Computed values

Q: What does SevenNet-0 (machine-learned potential) give for BaSrCaRuO6 [F-43m] (remark: not the ground state; doubtful: the cell and its end members may not have kept one structure)?
A: The energy relative to the composition-weighted average of Ba2CaRuO6 and Sr2CaRuO6 in their Fm-3m forms is 3.563 meV/atom.